First-principles data

| Compound | Symmetry | System | Method | Remark | Result | lab value |
|---|---|---|---|---|---|---|
| monoclinic CuCl₂ | P2₁/c, monoclinic | - | PBE+D3(BJ) | doubtful | c lattice constant 6.319 Å | - |
| monoclinic NbTi₃O₈ | C2/m, monoclinic | -2.4% biaxial strain in the (100) plane | GFN1-xTB (tight binding) | - | volume per atom 9.2 Å³ per atom | - |
| Si3C2Ge | P3m1 | - | DFT-r2SCAN | - | DOS within ~0.4 eV of E_F 0.160 states/eV per atom | - |
| Co2NiAl | I4/mmm | - | DFT-PBEsol | - | volume per atom 10.9 Å³ per atom | - |
| tetragonal Mg₄SiGe | P4/mmm, tetragonal | - | SevenNet-l3i5 (machine-learned potential) | - | elastic stiffness c44 24.45 GPa; Poisson's ratio (Hill) 0.311; v_L (polycrystal) 5.937 km/s; polycrystalline transverse sound velocity 3.112 km/s; θ_D from elastic constants 371.7 K | - |
| trigonal PbSi₅Ge₆ | P3m1, trigonal | -1% uniaxial strain along [0001] | DFT-PBE | - | mean transverse strain ε_trans 0.234 % | - |
| monoclinic Ag₂Ti₇Mn₂O₁₉ | C2/m, monoclinic | - | PBE+U | - | volume per atom 12.0 Å³ per atom | - |
| rhombohedral Sb₂FeGaO₆ | R3, rhombohedral | - | DFT-PBEsol | - | lattice parameter along the a axis 5.555 Å; c lattice constant 13.98 Å; mass density 6.204 g cm⁻³; mean nearest-neighbor separation 1.949 Å | - |
| rhombohedral TaNbC₂ | R-3m, rhombohedral | on the lattice of HfNbC2 | DFT (LDA) | - | DOS within ~0.2 eV of E_F 0.361 states/eV per atom; mean Fermi speed 7.047 10⁵ m/s | - |
| cubic perovskite YAlO₃ | Pm-3m, cubic | - | HSE06@PBE | - | calculated energy gap 4.72 eV | - |
| rhombohedral NaLiTa₂S₆ | R3, rhombohedral | - | DFT-PBE | - | mass density 4.702 g cm⁻³; mean nearest-neighbor separation 2.397 Å; lattice parameter along the a axis 6.511 Å; c lattice constant 16.86 Å; average distance from the S site to its first coordination shell 2.556 Å | - |
| TiBiFe2O6 | R3 | +4.5% biaxial strain in the (0001) plane | DFT-PBEsol | - | ε_zz (z normal to the (0001) plane) -5.582 % | - |
| trigonal Al₄N₃As | P3m1, trigonal | - | DFT-PBEsol | - | mass density 3.512 g cm⁻³; mean nearest-neighbor separation 1.960 Å; lattice parameter along the a axis 3.050 Å; c lattice constant 13.20 Å; average distance from the Al site to its first coordination shell 1.879 Å | - |
| tetragonal TiTaO₄ | P-4m2, tetragonal | at 2.5 GPa | DFT-PBEsol | - | net magnetic moment μ 0.15 μ_B/atom | - |
| hexagonal ScV₂N₂Br | P-6m2, hexagonal | - | PET-OMat-S (machine-learned potential) | without LO-TO splitting | highest-frequency Γ mode without LO–TO splitting 500 cm⁻¹ | - |
| cubic CaTiO₃ | Pm-3m, cubic | - | DFT-HSE06 | - | calculated E_g (direct) 3.840 eV | CaTiO3 (orthorhombic perovskite, Pnma): smallest direct gap 3.5 eV (Gamma-Gamma, approximate) |